Calculated properties

KCuH3 (I4/mcm), +2.4% uniaxial strain along [110], other dimensions held / GGA-PBEsol (remark: doubtful: the cells may differ in a second way, such as a distortion that only some of them made, so their differences needn't come from the stated change) / mean distance to the nearest neighbour: 1.824 Å
anatase TiO$_2$ (No. 141), +2% biaxial strain in the (001) plane, other dimensions held / GGA-PBEsol / mean distance to the nearest neighbour: 1.969 Å / shortest distance from Ti to its first shell of neighbours: 1.969 Å / longest distance from Ti to its first shell of neighbours: 1.985 Å